Calculated properties

compound	case	functional	remark	O 1s binding energy shift without final-state effects, relative to the O average in the defect-free film [eV]	O 1s BE shift (initial state only, same atom, defective minus pristine) [eV]
reduced-density amorphous InGaZnO4 (ρ = 5.53 g cm⁻³)	O atom (bonded to 3 In; to 2 In and 1 Ga without the defect; 2.72 Å from the defect) at interstitial H (charge -1; as a hydroxyl; nearest metals Ga at 2.3 Å, Ga at 2.4 Å, Ga at 3.0 Å, Ga at 3.0 Å and Ga at 3.1 Å)	r2SCAN	not checked against measurements; a learned potential made the glass; metals trap two of the electrons, and in HSE06 such forms are almost never as stable as charge +1; includes a lasting rearrangement of the glass; without the cell's charged background, about 0.2 eV higher per unit of positive charge; with the core hole its sign may differ	-1.03	-0.75